First-principles data

Formula, Space group, Method, Result
monoclinic Sb3Te2S8, C2/m, r2SCAN+rVV10, ⟨V_Bader⟩(Sb) 20.9 Å3; ⟨V_Bader⟩(Te) 22.8 Å3; ⟨V_Bader⟩(S) 29.5 Å3
trigonal PuMnRbBr6, P-31c, r2SCAN+U, ⟨V_Bader⟩(Rb) 30.4 Å3; ⟨V_Bader⟩(Mn) 12.5 Å3; ⟨V_Bader⟩(Pu) 21.7 Å3; ⟨V_Bader⟩(Br) 41.8 Å3
orthorhombic MoTi2, Pnma, r²SCAN, ⟨V_Bader⟩(Ti) 11.9 Å3; ⟨V_Bader⟩(Mo) 25.3 Å3
cubic Ag2Sc6CO, Fm-3m, r²SCAN, ⟨V_Bader⟩(Sc) 12.2 Å3; ⟨V_Bader⟩(Ag) 37.0 Å3; ⟨V_Bader⟩(C) 16.9 Å3; ⟨V_Bader⟩(O) 12.8 Å3
trigonal K2MnP2O8, P-3, r2SCAN+U, ⟨V_Bader⟩(K) 19.5 Å3; ⟨V_Bader⟩(Mn) 6.6 Å3; ⟨V_Bader⟩(P) 2.8 Å3; ⟨V_Bader⟩(O) 15.0 Å3
cubic AuPdSr6Ba2, Fm-3m, r²SCAN, ⟨V_Bader⟩(Ba) 57.5 Å3; ⟨V_Bader⟩(Sr) 38.4 Å3; ⟨V_Bader⟩(Pd) 61.3 Å3; ⟨V_Bader⟩(Au) 61.7 Å3
tetragonal BiFe13Pr6, I4/mcm, r²SCAN, ⟨V_Bader⟩(Pr) 25.9 Å3; ⟨V_Bader⟩(Fe) 15.4 Å3; ⟨V_Bader⟩(Bi) 43.2 Å3
rhombohedral RaMgC2O6, R-3m, r²SCAN, ⟨V_Bader⟩(Ra) 27.0 Å3; ⟨V_Bader⟩(Mg) 4.6 Å3; ⟨V_Bader⟩(C) 3.3 Å3; ⟨V_Bader⟩(O) 14.6 Å3
AuSc4Se3, P2/c, r²SCAN, ⟨V_Bader⟩(Au) 32.8 Å3; ⟨V_Bader⟩(Sc) 11.4 Å3; ⟨V_Bader⟩(Se) 29.4 Å3
rhombohedral YbNbB2O6, R-3, r²SCAN, ⟨V_Bader⟩(Yb) 13.6 Å3; ⟨V_Bader⟩(Nb) 11.2 Å3; ⟨V_Bader⟩(B) 1.6 Å3; ⟨V_Bader⟩(O) 13.8 Å3
YNiRuSi2, I-4m2, r²SCAN, ⟨V_Bader⟩(Y) 14.5 Å3; ⟨V_Bader⟩(Ni) 13.7 Å3; ⟨V_Bader⟩(Ru) 19.7 Å3; ⟨V_Bader⟩(Si) 15.0 Å3
HfZr2Fe3, P4/mmm, r²SCAN, ⟨V_Bader⟩(Hf) 14.2 Å3; ⟨V_Bader⟩(Zr) 14.2 Å3; ⟨V_Bader⟩(Fe) 17.6 Å3